1. potassium chloride, thin film exposing the (110) face, ~9 Å thick, outermost K replaced by Cs: GGA-PBE ⟨dNN⟩ 3.167 angstrom, distance between the outermost atomic planes 7.359 angstrom, distance from a substituent to the closest unsubstituted atom of the slab 3.192 angstrom
2. Janus SnSSe (space group P3m1), sheet, 5 layers: r²SCAN+D3(BJ) ⟨dNN⟩ 2.627 angstrom, distance between the outermost atomic planes 27.45 angstrom, mean interlayer distance 6.102 angstrom
3. beta-copper(I) tetraiodomercurate(II) (space group I-42m), (101) face, 11.1 Å slab: GGA-PBE ⟨dNN⟩ 2.599 angstrom, slab thickness d between the centres of the outermost atoms 10.06 angstrom, smallest interatomic separation 2.530 angstrom
4. Fe2CoNi2 (space group I4mm), (110) face, 6.9 Å slab: GGA-PBEsol ⟨dNN⟩ 2.412 angstrom, slab thickness d between the centres of the outermost atoms 5.233 angstrom, smallest interatomic separation 2.355 angstrom
5. MgTa2O6 (space group P42/mnm), (001) surface, 18.5 Å film: GGA-PBE ⟨dNN⟩ 1.951 angstrom, slab thickness d between the centres of the outermost atoms 17.86 angstrom, smallest interatomic separation 1.862 angstrom
6. ordered Si1.5Ge0.5C (space group I-4m2), (100) face, 8.1 Å slab: r²SCAN ⟨dNN⟩ 1.948 angstrom, slab thickness d between the centres of the outermost atoms 8.025 angstrom, smallest interatomic separation 1.806 angstrom
7. FeCu4Al5 (space group C2/m), (010) face, 6.0 Å slab: GGA-PBEsol ⟨dNN⟩ 2.455 angstrom, slab thickness d between the centres of the outermost atoms 4.207 angstrom, smallest interatomic separation 2.422 angstrom
8. In3PAsSb (space group Imm2), (010) face, 8.9 Å slab: r²SCAN ⟨dNN⟩ 2.621 angstrom, slab thickness d between the centres of the outermost atoms 7.231 angstrom, smallest interatomic separation 2.530 angstrom
9. HfSi (space group P63/mmc), (11-20) surface, 7.5 Å film: GGA-PBE ⟨dNN⟩ 2.647 angstrom, slab thickness d between the centres of the outermost atoms 5.712 angstrom, smallest interatomic separation 2.628 angstrom
10. NaInTe2 (space group I4/mcm), (101) face, 5.4 Å slab: GGA-PBEsol ⟨dNN⟩ 2.892 angstrom, slab thickness d between the centres of the outermost atoms 4.485 angstrom, smallest interatomic separation 2.787 angstrom
11. hcp aluminum (space group P6_3/mmc), (11-20) face, 15.8 Å slab: GGA-PBE ⟨dNN⟩ 2.797 angstrom, slab thickness d between the centres of the outermost atoms 14.11 angstrom, smallest interatomic separation 2.757 angstrom
12. Hf2Al3 (space group Fdd2), (100) surface, 9.5 Å film: r²SCAN ⟨dNN⟩ 2.709 angstrom, slab thickness d between the centres of the outermost atoms 8.464 angstrom, smallest interatomic separation 2.620 angstrom